Task: estimate the transition-state theory on HSE06-D3(BJ)//r2SCAN+rVV10 result for the reaction EtOH → OEt* + H* (by O-H scission, opening one of the surface's Si-O bonds; EtOH = ethanol) on methylated amorphous SiO2 with 2.8 Si-CH3/nm² and 1.4 OH/nm² (model of SiOCH) (surface cell area 1.45 nm², p = 10 Pa) (remark: r2SCAN+rVV10 missed its lab check on sticking probabilities; one patch of a glass that a learned potential made; the product can fall back, so it assumes a further step that takes 1 s; the slab may have a lower form).
Answer: log10 of the net rate per site in s⁻¹, ignoring competing reactions (150 °C) -4.0, log10 of the net rate per site in s⁻¹, ignoring competing reactions (250 °C) -5.7, log10 of the net rate per site in s⁻¹, ignoring competing reactions (350 °C) -6.9 and log10 of the net rate per site in s⁻¹, ignoring competing reactions (450 °C) -7.7

Task: estimate the transition-state theory on rev-vdW-DF2//r2SCAN+rVV10 result for the reaction [CH3O3S]* + Ru(tmm)(CO)3 → [CH3O3S]Ru(tmm)(CO)2* + CO (Ru(tmm)(CO)3 = tricarbonyl(trimethylenemethane)ruthenium) at a full inhibitor layer of methanesulfonic acid (bound by MeSO3H → CH3SO3* + ½ H2; 5.7 per nm²) on bare Ru(0001) (1.57 nm² cell, gas at 10 Pa) (remark: not checked against measurements; a product has no bond to the surface, and might desorb; an unconfirmed saddle; with estimated vibrations).
Answer: log10 of the net rate per site in s⁻¹, ignoring competing reactions (150 °C) -16.3, log10 of the net rate per site in s⁻¹, ignoring competing reactions (250 °C) -13.4 and log10 of the net rate per site in s⁻¹, ignoring competing reactions (350 °C) -11.4

Q: What does transition-state theory on r2SCAN+rVV10 give for the reaction O-H* + IMe → O* and (IMe·H)* (IMe = 1,3-dimethylimidazol-2-ylidene) on a-HfO2 with a surface OH coverage of 6.7 per nm² (surface cell area 1.19 nm², p = 10 Pa) (remark: this method missed its lab check on sticking probabilities; no saddle was found; one patch of a glass that a learned potential made; the product can fall back, so it assumes a further step that takes 1 s)?
A: The log10 of the net rate per site in s⁻¹, ignoring competing reactions (150 °C) is -2.2, the log10 of the net rate per site in s⁻¹, ignoring competing reactions (250 °C) is -1.8, the log10 of the net rate per site in s⁻¹, ignoring competing reactions (350 °C) is -2.3 and the log10 of the net rate per site in s⁻¹, ignoring competing reactions (450 °C) is -3.7.

Q: What does transition-state theory on HSE06-D3(BJ)//r2SCAN+rVV10 give for the reaction [C2H3O2]* + MoCp2H2 → H* + [C2H3O2]MoH(C5H5)2* (MoCp2H2 = bis(cyclopentadienyl)dihydridomolybdenum) at a full inhibitor layer of acetic acid (bound by AcOH + OH* → C2H3O2* + H2O; 5.4 per nm²), less one molecule per cell, on a-Al2O3 with a surface OH coverage of 7.2 per nm² (surface cell area 1.11 nm², p = 10 Pa) (remark: not checked against measurements; from a constrained structure, not a true saddle; one patch of a glass that a learned potential made; the product can fall back, so it assumes a further step that takes 1 s; the reference layer relaxed to a lower form; the slab has a lower form; with estimated vibrations)?
A: The log10 of the net rate per site in s⁻¹, ignoring competing reactions (150 °C) is -27.8, the log10 of the net rate per site in s⁻¹, ignoring competing reactions (250 °C) is -25.2 and the log10 of the net rate per site in s⁻¹, ignoring competing reactions (350 °C) is -23.4.

Task: estimate the transition-state theory on optB88-vdW//r2SCAN+rVV10 result for the reaction NH2* + CF3C2H4SH → C3H4F3S* + NH3 on a-Si3N4 surface bearing 4.3 NH2 groups and 4.3 NH groups per nm² (surface cell area 1.16 nm², p = 10 Pa) (remark: r2SCAN+rVV10 missed its lab check on sticking probabilities; its edge-sharing tetrahedra may be unusually reactive; one patch of a glass that a learned potential made; the slab has a lower form).
Answer: log10 of the net rate per site in s⁻¹, ignoring competing reactions (150 °C) -3.8, log10 of the net rate per site in s⁻¹, ignoring competing reactions (250 °C) -3.4, log10 of the net rate per site in s⁻¹, ignoring competing reactions (350 °C) -3.2 and log10 of the net rate per site in s⁻¹, ignoring competing reactions (450 °C) -3.0